First-principles data

r²SCAN predicts that Ti2InN (P63/mmc) has a density of states within about 0.2 eV of the Fermi level of 0.540 states/eV per atom. SevenNet-l3i5 (machine-learned potential) gives CsNaZn2Sb2 (No. 164) a bulk modulus of 23 GPa.